Pt6Ni2Al (100) (C2/m, #12) (8.1 Å film) was studied in DFT-PBEsol, where its total magnetic moment per atom equals 0.24 μB/atom. Within DFT-r2SCAN, Ru2IrCo (11-20) (P-6m2, #187) (4.0 Å film) is found to have a total magnetic moment per atom of 1.11 μB/atom. A (110) thin film of CrZn4 (about 13 Å thick ({210} on the underlying cubic axes)) was studied in DFT-HSE06, where its total magnetic moment per atom equals 0.76 μB/atom. Pb2UCoO6 (Fm-3m, #225) was studied in OFR2, where its total magnetic moment per atom equals 0.10 μB/atom. Within DFT-PBEsol, Fe2Pt3Cu (P4/mmm, #123) is found to have a total magnetic moment per atom of 1.10 μB/atom. Within r2SCAN+SOC, the (010) surface of Gd2B3C2 (Cmmm) (6.8 Å film) is found to have a total magnetic moment per atom of 2.05 μB/atom. Mn3B4 (C2/m) was studied in BEEF-vdW, where its total magnetic moment per atom equals 0.84 μB/atom. Cs2MnCl6 (110) (Fm-3m, #225) (14.3 Å film) was studied in WC, where its total magnetic moment per atom equals 0.33 μB/atom. V2SnO6 (P-31m) was studied in DFT-r2SCAN, where its total magnetic moment per atom equals 0.22 μB/atom. Within DFT-r2SCAN, a (010) thin film of TiRh2 (about 8 Å thick, with Co for the outermost Rh) (remark: doubtful) is found to have a total magnetic moment per atom of 0.43 μB/atom. Within r2SCAN+rVV10, the (010) surface of Co2Pt2NiAl (C2/m) (3.7 Å film) is found to have a total magnetic moment per atom of 0.81 μB/atom. MnGe (P6/mmm, #191) was studied in DFT-PBEsol, where its total magnetic moment per atom equals 0.90 μB/atom. When MnGe (B20, P213) is measured, the saturation moment per atom is 0.95 μB (in a saturating field, 5 K, approximate; field-induced technical saturation above about 13 T, helimagnet, magnetization curves). Within r2SCAN+rVV10, Fe2CoNi2 (10-11) (R-3m, #166) (8.6 Å film) is found to have a total magnetic moment per atom of 1.82 μB/atom. MnCoPtGa (F-43m) was studied in DFT-HSE06, where its total magnetic moment per atom equals 1.34 μB/atom. Within DFT-r2SCAN, LiNd2O3H (010) (Immm, #71) (3.6 Å film) is found to have a total magnetic moment per atom of 0.86 μB/atom. Within optB88-vdW, VRu2Si (P4_2/mmc, #131) is found to have a total magnetic moment per atom of 0.11 μB/atom.